DFT results

At the DFT-r2SCAN level, the (110) surface of Tb11Ni4In9 in Cmmm (no spin) shows an electron work function of 3.35 eV.
According to r2SCAN+rVV10, CuNb2Te4 in Pm has a shear modulus G of 34 GPa and a Young's modulus E of 87 GPa.
At the r2SCAN+rVV10 level, AgSb2Te4 in R-3m shows a shear modulus G of 16 GPa and a Young's modulus E of 41 GPa.
According to DFT-HSE06, K2TlGdI6 in P21/c has a calculated bandgap energy of 3.57 eV.
At the r2SCAN, without spin-orbit coupling, averaged at 300 K, over all directions level, GaGeO3 in P-31m shows a mean hole effective mass m_h* of 0.94 m0.
At the DFT-r2SCAN level, SrCoAsH in P4/nmm (remark: the magnetic order is undecided) shows a magnetic moment of 0.14 μ_B/atom.
At the DFT-r2SCAN level, Hf9S17 in P3m1 (remark: the magnetic order is undecided) shows a highest magnetic moment on any atom of 0.06 μ_B, a saturation magnetization of 0.02 T and an abs((N_↑ − N_↓)/(N_↑ + N_↓)) at E_F of 4 %.
According to r2SCAN+rVV10, Pb23Sn8VTe32 in Cm has a volumetric mass density of 7.65 g/cm^3, a ΔE vs. competing phases of 15 meV/atom and a cohesive energy of the solid of 3.30 eV atom⁻¹.
At the DFT-r2SCAN level, BaBi3 in Pm-3m shows a volumetric mass density of 9.31 g/cm^3, a ΔE vs. competing phases of 74 meV/atom, a cohesive energy of the solid of 2.75 eV atom⁻¹ and a DOS at E_F of 0.52 per eV per atom.
According to DFT-r2SCAN, Ti5In2C3 in R-3m has a calculated bandgap energy of 0.00 eV.
At the DFT-r2SCAN level, a (114)-oriented HfCo2B2 surface in I4/mmm (treated as non-magnetic) shows a surface formation energy of 3.02 J/m2.
According to DFT-r2SCAN, a (100)-oriented ZrAuGa2 surface in P4/mmm has a surface formation energy of 1.48 J/m2.